DFT results

ScTiTaO6 (P42nm), (100) surface, 7.1 Å film by HSE06 => theoretical band gap 4.37 eV